DFT results

ωB97M-V/SMD//B3LYP-D4 predicts that the aqueous reaction Zn(OH)(H2O)2-OSn(OH)3 + H3PO4 (Zn-O scission, cluster model of In, Ga, Zn or Sn oxide, e.g. IGZO, ITO) (plus 3 explicit H2O, etchant conc. 1 M, route beginning with attachment of the incoming group to the metal) (remark: this method missed its lab check; a structure keeps a stray imaginary mode; includes the metal's uptake of water; the metal may hold too few waters; forms with a further bridge, which can be much lower, were left out) has a Gibbs energy of the first transition state relative to the separated reactants (Zn-O forms, 25 °C) of -125.7 kJ/mol.
ωB97M-V/C-PCM//B3LYP-D4 gives wet-chemical oxidation of the Ge-Ge bond in the germanium model cluster GeH2(OH)-GeH3 by aqueous H2O2 containing HCl (3 extra explicit H2O, preassociated etchant at 1 mol/L, multistep oxidation) (remark: this method missed its lab check; no saddle was found, so a constrained structure stands in for it) a Gibbs energy of the first transition state relative to the separated reactants (Ge-O forms, 25 °C) of 33.8 kJ/mol.
LC-ωPBE-D3(BJ)/SMD//B3LYP-D4 gives the aqueous cleavage of the Si-O bond of Si(CH3)2-O in the ring Si(CH3)2O(SiH2O) (a cluster model of a low-k organosilicate) by water (helped by H3PO4) (explicit solvation by 3 further H2O, 1 mol dm⁻³ etchant, by an associative mechanism) (remark: this method missed its lab check; in ωB97M-V/SMD it lies below a neighboring minimum, so is no barrier from that side) a Gibbs energy of the first transition state relative to the separated reactants (Si-O forms, 25 °C) of 34.4 kJ/mol.
ωB97M-V/SMD//B3LYP-D4 gives the aqueous cleavage of the Si-Si bond of Si(OH)3-SiH2PH2 (a cluster model of phosphorus-doped silicon) by water (+3 explicit H2O, pure H2O, associative) (remark: this method missed its lab check; in ωB97M-V/SMD it lies below a neighboring minimum, so is no barrier from that side) a Gibbs energy of the first transition state relative to the separated reactants (Si-O forms, 25 °C) of 53.7 kJ/mol and a Gibbs energy of the third transition state relative to the separated reactants (2 H transfers, 25 °C) of 65.4 kJ/mol.
PBE0-D3(BJ)/SMD//B3LYP-D4 gives Ga(OH)2(H2O)-OGa(OH)2(H2O) + NH2OH(aq) (Ga–O cleavage, attack via the etchant's O, Ga2O3 cluster model) (plus 3 explicit H2O, etchant conc. 1 M, route beginning with attachment of the incoming group to the metal) (remark: this method missed its lab check; includes the metal's uptake of water; the metal may hold too few waters; forms with a further bridge, which can be much lower, were left out) a Gibbs energy of the first transition state relative to the separated reactants (Ga-O forms and H transfer, 25 °C) of 6.1 kJ/mol, a Gibbs energy of the intermediate relative to the separated reactants (with the bond whole and a new group other than water on the metal, 25 °C) of -19.1 kJ/mol and a Gibbs energy of the second transition state relative to the separated reactants (Ga-O breaks, 25 °C) of 9.1 kJ/mol.
LC-ωPBE-D3(BJ)/SMD//B3LYP-D4 gives the aqueous cleavage of the Si-Si bond of SiF3-Si(GeH3)3 (a cluster model of SiGe) by OH⁻ (3 further explicit waters, etchant at 1 mol/L, associative path) (remark: this method missed its lab check) a Gibbs energy of the first transition state relative to the separated reactants (Si-O forms and 2 H transfers, 25 °C) of 44.7 kJ/mol, a Gibbs energy of the first intermediate relative to the separated reactants (adduct, 25 °C) of -66.2 kJ/mol, a Gibbs energy of the second transition state relative to the separated reactants (Si-O forms, 25 °C) of -25.5 kJ/mol, a Gibbs energy of the second intermediate relative to the separated reactants (adduct, 25 °C) of -29.4 kJ/mol, a Gibbs energy of the third transition state relative to the separated reactants (Si-Si breaks, 25 °C) of 8.7 kJ/mol and a Gibbs energy of the third intermediate relative to the separated reactants (with the bond broken and a new group on the center, 25 °C) of -17.9 kJ/mol.
LC-ωPBE-D3(BJ)/SMD//B3LYP-D4 predicts that the cleavage of the Ge–O bond by HF in water for the GeF3-OSiH3 cluster model of oxidized SiGe (explicit solvation by 3 further H2O, 1 mol dm⁻³ etchant, by an associative mechanism) (remark: this method missed its lab check; no saddle was found, so a constrained structure stands in for it) has a Gibbs energy of the first transition state relative to the separated reactants (Ge-F forms and 2 H transfers, 25 °C) of 31.7 kJ/mol.
r2SCAN-D4/SMD//B3LYP-D4 gives the Si–O scission in SiF3–OAl(OH)3⁻ by OH⁻ in aqueous solution (cluster model for Al-bearing silicate) (explicit solvation by 3 further H2O, 1 mol dm⁻³ etchant, by an associative mechanism) (remark: this method missed its lab check; in ωB97M-V/SMD it lies below a neighboring minimum, so is no barrier from that side; continuum solvation is poor at so high a charge; includes the metal's uptake of water; the metal may hold too few waters; forms with a further bridge, which can be much lower, were left out) a Gibbs energy of the first transition state relative to the separated reactants (Si-O forms, 25 °C) of 31.5 kJ/mol, a Gibbs energy of the second transition state relative to the separated reactants (2 H transfers, 25 °C) of 20.0 kJ/mol and a Gibbs energy of the fifth transition state relative to the separated reactants (H transfer, 25 °C) of 2.6 kJ/mol.
ωB97M-V/C-PCM//B3LYP-D4 gives the hydrolysis of the Si–C bond in Si(OH)3-CH2Si(OH)3 (a cluster model of SiC or SiCO) by water in aqueous solution (+3 explicit H2O, pure H2O, associative) (remark: this method missed its lab check; in ωB97M-V/SMD it lies below a neighboring minimum, so is no barrier from that side) a Gibbs energy of the first transition state relative to the separated reactants (Si-O forms and 2 H transfers, 25 °C) of 102.5 kJ/mol.
LC-ωPBE-D3(BJ)/SMD//B3LYP-D4 gives the combined attack of HF and H3O⁺ in water that cleaves the Ge–N bond of the oxidized germanium nitride surface model GeF3-NHGe(OH)3 (microsolvated by 3 additional H2O, c(preassociated etchant) = 1 mol/L, associative path) (remark: this method missed its lab check; in ωB97M-V/SMD it lies below a neighboring minimum, so is no barrier from that side) a Gibbs energy of the first transition state relative to the separated reactants (Ge-O forms, 25 °C) of 28.6 kJ/mol.
ωB97M-V/SMD//B3LYP-D4 predicts that the aqueous cleavage of the Si-Ge bond of Si(GeH3)(OH)F-GeH3 (a cluster model of SiGe) by F⁻ (3 further explicit waters, etchant at 1 mol/L, associative path) (remark: this method missed its lab check; in ωB97M-V/SMD it lies below a neighboring minimum, so is no barrier from that side) has a Gibbs energy of the first transition state relative to the separated reactants (Si-F forms, 25 °C) of 16.2 kJ/mol.
r2SCAN-D4/SMD//B3LYP-D4 predicts that the aqueous cleavage of the Si-O bond of Si(CH2OH)(OH)2-OSiH3 (a cluster model of a low-k film or a silane's monolayer) by acid hydrolysis with H3O⁺ (3 further explicit waters, etchant at 1 mol/L, associative path) (remark: this method missed its lab check; in ωB97M-V/SMD it lies below a neighboring minimum, so is no barrier from that side; probably too high, as the hydronium must stay beside the bond) has a Gibbs energy of the first transition state relative to the separated reactants (Si-O forms and 2 H transfers, 25 °C) of 71.2 kJ/mol and a Gibbs energy of the second transition state relative to the separated reactants (Si-O breaks and H transfer, 25 °C) of 69.7 kJ/mol.
r2SCAN-D4/SMD//B3LYP-D4 gives Si–Ge bond cleavage in SiF3-Ge(GeH3)3 (a cluster model of SiGe) by HF2⁻ in aqueous solution (explicit solvation by 3 further H2O, 1 mol dm⁻³ etchant, by an associative mechanism) (remark: this method missed its lab check; no saddle was found, so a constrained structure stands in for it) a Gibbs energy of the first transition state relative to the separated reactants (Si-F forms, 25 °C) of 29.5 kJ/mol.
PBE0-D3(BJ)/SMD//B3LYP-D4 gives the aqueous cleavage of the Sn-O bond of Sn(OH)F2-OSn(OH)3 (a cluster model of SnO2) by HF with H3O⁺ (3 further explicit waters, etchant at 1 mol/L, its parts already together, a path on which the metal first binds the new group) (remark: this method missed its lab check; the vibrations don't confirm a saddle; includes the metal's uptake of water; the metal may hold too few waters; forms with a further bridge, which can be much lower, were left out) a Gibbs energy of the first transition state relative to the separated reactants (Sn-F forms and H transfer, 25 °C) of -89.8 kJ/mol.
LC-ωPBE-D3(BJ)/SMD//B3LYP-D4 predicts that Si-H bond cleavage in Si(OSiH3)2(SiH3)-H (cluster model of Si native oxide) by aqueous NH2O⁻ (explicit solvation by 3 further H2O, 1 mol dm⁻³ etchant, by an associative mechanism) (remark: this method missed its lab check; no saddle was found, so a constrained structure stands in for it) has a Gibbs energy of the first transition state relative to the separated reactants (Si-O forms, 25 °C) of 29.9 kJ/mol.
ωB97M-V/C-PCM//B3LYP-D4 predicts that the aqueous cleavage of the B-O bond of BF2-OSi(OH)3 (a cluster model of borosilicate glass) by HF with H3PO4 (3 further explicit waters, etchant at 1 mol/L, its parts already together, associative path) (remark: this method missed its lab check; in ωB97M-V/SMD it lies below a neighboring minimum, so is no barrier from that side) has a Gibbs energy of the first transition state relative to the separated reactants (B-F forms and 2 H transfers, 25 °C) of 15.1 kJ/mol and a Gibbs energy of the second transition state relative to the separated reactants (H transfer, 25 °C) of -20.8 kJ/mol.